When strontium palladium tin oxide (Sr7PdSn8O24) in P4mm is calculated with r2SCANh, the mass density is 6.43 g/cm³ and the E_hull (compound itself excluded from the hull) is 48 meV atom⁻¹. When Hf12N15H in R3 is calculated with r2SCANh, the mass density is 12.85 g/cm³ and the E_hull (compound itself excluded from the hull) is 170 meV atom⁻¹. We ran r2SCAN meta-GGA on magnesium nickel silicide (MgNiSi) in P4/nmm and found that its mass density is 4.15 g/cm³, its E_hull (compound itself excluded from the hull) is 47 meV atom⁻¹, its atomisation energy per atom is 4.06 eV/atom and its DOS at EF is 0.49 per eV per atom. When silver manganese gold fluoride (Ag6Mn5AuF36) in P-1 is calculated with r2SCANh, the mass density is 4.81 g/cm³ and the E_hull (compound itself excluded from the hull) is 12 meV atom⁻¹. When YZr3N4 in P63/mmc is calculated with r2SCAN meta-GGA, the mass density is 6.90 g/cm³, the E_hull (compound itself excluded from the hull) is 15 meV atom⁻¹, the atomisation energy per atom is 6.99 eV/atom and the DOS at EF is 0.27 per eV per atom. We ran r2SCAN+rVV10 on Cu4Te2SeS in I-42m and found that its mass density is 6.08 g/cm³, its E_hull (compound itself excluded from the hull) is 11 meV atom⁻¹, its atomisation energy per atom is 3.56 eV/atom and its DOS at EF is 0.60 per eV per atom. When Mn2Pd7I in I4/mmm is calculated with r2SCAN meta-GGA, the mass density is 9.45 g/cm³, the E_hull (compound itself excluded from the hull) is 37 meV atom⁻¹, the atomisation energy per atom is 3.96 eV/atom and the DOS at EF is 0.78 per eV per atom. We ran r2SCAN meta-GGA on CsZr6O6N3 in P-31m and found that its mass density is 5.06 g/cm³, its E_hull (compound itself excluded from the hull) is 119 meV atom⁻¹, its atomisation energy per atom is 6.86 eV/atom and its DOS at EF is 0.27 per eV per atom. When YTaNb26V26C54 in P-3m1 is calculated with DFT (PBEsol), the mass density is 7.16 g/cm³, the E_hull (compound itself excluded from the hull) is 99 meV atom⁻¹ and the DOS at EF is 0.46 per eV per atom. When thulium hafnium antimonide (Tm2HfSb6) in P-62m is calculated with DFT (PBEsol), the mass density is 9.12 g/cm³, the E_hull (compound itself excluded from the hull) is 164 meV atom⁻¹ and the DOS at EF is 0.58 per eV per atom. We ran r2SCAN meta-GGA on La4Si2PO8Cl in P21/m and found that its mass density is 5.16 g/cm³, its E_hull (compound itself excluded from the hull) is 35 meV atom⁻¹ and its atomisation energy per atom is 6.54 eV/atom. We ran r2SCAN meta-GGA on MgBeAl4Si2N8 in Pm and found that its mass density is 3.23 g/cm³, its E_hull (compound itself excluded from the hull) is 33 meV atom⁻¹ and its atomisation energy per atom is 5.69 eV/atom. We ran r2SCAN meta-GGA on intermetallic Zr4Co7Ga in Amm2 and found that its mass density is 8.18 g/cm³, its E_hull (compound itself excluded from the hull) is 60 meV atom⁻¹, its atomisation energy per atom is 5.15 eV/atom and its DOS at EF is 0.82 per eV per atom. When gallium hafnium telluride (GaHfTe) in P4/nmm is calculated with DFT (PBEsol), the mass density is 10.04 g/cm³, the E_hull (compound itself excluded from the hull) is 44 meV atom⁻¹ and the DOS at EF is 0.45 per eV per atom. We ran r2SCAN+rVV10 on intermetallic Lu2Y5Ni2 in C2/c and found that its mass density is 6.39 g/cm³, its E_hull (compound itself excluded from the hull) is 15 meV atom⁻¹, its atomisation energy per atom is 4.70 eV/atom and its DOS at EF is 0.92 per eV per atom. We ran r2SCAN meta-GGA on Ta2O5 in C2/m and found that its mass density is 8.04 g/cm³, its E_hull (compound itself excluded from the hull) is 41 meV atom⁻¹ and its atomisation energy per atom is 7.35 eV/atom. Measurements on Ta2O5 (phase not stated) find a cohesive energy of 7.16 eV per atom (atomization enthalpy at 298 K, from measured heats, thermochemical cycle). Measurements on Ta2O5 (α, tetragonal) find a density of 8.37 g/cm³.